When Ca2HfFeO6 (Fm-3m) (on the lattice of Ba2HfFeO6) is calculated with GGA-PBEsol, the calculated energy gap is 0.00 eV.
We ran PET-OMAD-S (machine-learned potential) on rhombohedral InMgSb (R3m) and found that its G_H is 12.90 GPa, its polycrystalline Young's modulus (Hill) is 34.73 GPa, its C11 is 53.02 GPa, its C12 is 33.80 GPa, its C13 is 29.16 GPa and its C33 is 49.68 GPa.
We ran DFT-LDA on cubic BaKP (F-43m) (+2.4% biaxial strain in the (110) plane) and found that its volume is 35.0 Å³/atom.
When tetragonal Bi3Ca7O2 (I4/mmm) is calculated with MACE-MPA-0 (machine-learned potential), the lowest zone-center optical phonon frequency (negative if imaginary) is 43.26 cm-1.
We ran SevenNet-0 (machine-learned potential) on cubic Ag3Hf (Pm-3m) and found that its bulk modulus is 103 GPa.
When PtNi4 (I4/mmm) (no spin) is calculated with DFT-LDA, the volume is 11.0 Å³/atom.
In the lab, SiS2 (Ibam) shows a formation enthalpy of -250.6 kJ/mol (298 K). When tetragonal SiS2 (silicon disulfide) (I4/mcm) is calculated with r2SCAN+D4, the formation energy is -0.80 eV/atom.
We ran PET-MAD-S 1.6+D3(BJ) (machine-learned potential) on monoclinic ordered Ba0.5Sr0.25Ca0.25S (P2/m) and found that its bulk modulus is 52 GPa.
When monoclinic ordered Sn2.5Si0.5C2 (Cm) (at 4 GPa) is calculated with DFT-LDA, the density of states N(E) averaged over approximately E_F ± 0.2 eV is 0.321 states/eV per atom.
We ran GGA-PBEsol on monoclinic ordered In0.5Al0.25Ga0.25S (C2) (at 2 GPa) and found that its maximum first-shell bond length around aluminum is 2.275 Å and its volume strain ε_V is -7.725 %.
When tetragonal Cs2IN3 (P4/mbm) (on the lattice of Cs2N3Br) is calculated with SevenNet-0 (machine-learned potential), the C44 is 7.90 GPa, the Poisson's ratio (Hill) is 0.262, the longitudinal wave velocity of the polycrystalline aggregate is 2.491 km s⁻¹, the shear sound speed (polycrystalline) is 1.415 km s⁻¹ and the Debye characteristic temperature from elastic data is 151.3 K.
We ran PET-OMat-S (machine-learned potential) on La3CuHfSe7 (P63) and found that its bulk modulus is 47 GPa.
When chalcopyrite lithium indium diselenide (I-42d) is calculated with TM (remark: doubtful: it includes the strain energy of another functional's geometry), the formation energy is -0.87 eV/atom.
When monoclinic Pb5Se6Zn (C2/m) (+2% uniaxial strain along [001]) is calculated with GW (G₀W₀@HSE06), the calculated E_g^dir is 1.124 eV.
When monoclinic CrPt5 (Pm) (-1.2% uniaxial strain along [010]) is calculated with PBEsol+DMFT, the long-time d-shell moment in the paramagnet (maximum over sites) is 3.271 Bohr magnetons and the largest instantaneous d-shell magnetic moment is 3.574 Bohr magnetons.
We ran r2SCAN+SOC on tetragonal ordered RhPdSb0.5As0.5 (P4mm) (+2% uniaxial strain along [110], other dimensions held) and found that its density of states N(E) averaged over approximately E_F ± 0.2 eV is 0.154 states/eV per atom.
We ran HSE on Sr2InBi5 (I4/mmm) (on the lattice of Ca2InBi5) and found that its calculated energy gap is 0.00 eV.
We ran GGA-PBEsol on hexagonal C2MgSiTi4 (P-6m2) and found that its C33 is 240.0 GPa, its C44 is 41.11 GPa, its Poisson's ratio (Hill) is 0.273, its longitudinal wave velocity of the polycrystalline aggregate is 7.412 km s⁻¹, its shear sound speed (polycrystalline) is 4.144 km s⁻¹ and its Debye characteristic temperature from elastic data is 571.9 K.
When monoclinic As3F3Ga4 (Cm) is calculated with DFT-LDA (remark: doubtful: it includes the strain energy of another functional's geometry), the formation energy is -1.22 eV/atom.
We ran PET-OMat-S (machine-learned potential) on orthorhombic AgCu4PdSn2 (Pmm2) and found that its lowest zone-center optical phonon frequency (negative if imaginary) is 77.93 cm-1.
We ran DD-r2SCANH on ullmannite-type BiIrSe (+1.6% uniaxial strain along [111], other dimensions held) and found that its calculated energy gap is 0.93 eV.
We ran PET-MAD-S 1.6 (machine-learned potential) on Cu2SnS3 (P-3m1) (on the lattice of Cd2SnS3) and found that its C44 is 4.06 GPa and its Poisson's ratio (Hill) is 0.231.
We ran r2SCAN+D3(BJ) on monoclinic C2N2Se2Zn (P21/c) and found that its directional harmonic mean hole mass ⟨1/m_h*⟩⁻¹ is 1.607 mₑ.
We ran WC on spinel magnesium orthogermanate (at 2.5 GPa) and found that its CBM effective mass is 0.31 mₑ.
When Mn4Co2GaSi (P-4m2) is calculated with PET-OMat-S (machine-learned potential), the C44 is 136.6 GPa, the Poisson's ratio (Hill) is 0.264, the longitudinal wave velocity of the polycrystalline aggregate is 6.420 km s⁻¹, the shear sound speed (polycrystalline) is 3.638 km s⁻¹ and the Debye characteristic temperature from elastic data is 533.5 K.
We ran BEEF-vdW on UCuSb2 (P4/nmm) and found that its volume is 23.2 Å³/atom.
When LaCoIr (Imma) is calculated with GGA-PBEsol (remark: without LO-TO splitting), the highest optical phonon frequency at Γ is 217 cm-1.
When GeBi2Te4 (R-3m) (+2% biaxial strain in the (10-10) plane, other dimensions held) is calculated with r2SCAN+rVV10, the directional harmonic mean hole mass ⟨1/m_h*⟩⁻¹ is 0.316 mₑ, the E(ε) − E(0) is 5.560 meV per atom and the average in-plane stress (tensile positive) is 1.262 GPa.
When Mn3Al2B2 (Cmmm) (spins alternating (001) planes) is calculated with TASK, the density of states N(E) averaged over approximately E_F ± 0.4 eV is 0.379 states/eV per atom and the maximum site-projected spin moment is 2.910 Bohr magnetons.
When trigonal ordered SnMgS0.5Se1.5 (P3m1) (on the lattice of Pb2Mg2SSe3) is calculated with HSE, the average nearest-neighbor distance is 2.634 Å and the mean first-shell distance at the Sn site is 2.885 Å.
When CoNiAg2Al6 (Amm2) is calculated with BEEF-vdW, the density of states N(E) averaged over approximately E_F ± 0.2 eV is 0.246 states/eV per atom.
We ran GW (G₀W₀@r2SCAN) on YMoN3 (Ama2) and found that its E_onset (α = 10 μm⁻¹) is 2.930 eV, its reflectivity R(λ = 589 nm) is 24.54 %, its 589 nm refractive index is 2.964, its extinction coefficient at 589 nm is 0.000, its 193 nm refractive index is 2.446 and its extinction coefficient at 193 nm is 1.731.